Simulation summary

r2SCAN+rVV10 gives the reaction PH2(tBu) → PH(tBu)* + H* (PH2(tBu) = (tert-butyl)phosphine) on chlorine-passivated Si0.5Ge0.5(100)-(2×1) surface with a single Cl on every dimer atom (1.22 nm² surface unit cell) (remark: one random arrangement of the alloy) a length of the new P-Si bond in the product of 2.28 Å and a length of the new H-Ge bond in the product of 1.57 Å.